{"formula": "a-InGaZnO4 (cooling rate 270 K/ps)", "case": "Ga atom (bonded to 4 O; 3.30 Å from the defect) at an O vacancy holding one H (charge +1; as H on metal; the missing O was bonded to 2 In and 2 Zn; nearest metals Zn at 2.0 Å, Zn at 2.0 Å, In at 2.1 Å, Zn at 3.2 Å and Ga at 3.3 Å)", "xc": "HSE06 on r2SCAN geometries", "remark": "such values missed their lab check; a learned potential made the glass; includes a lasting rearrangement of the glass", "C_Q(⁷¹Ga) [MHz]": -15.3}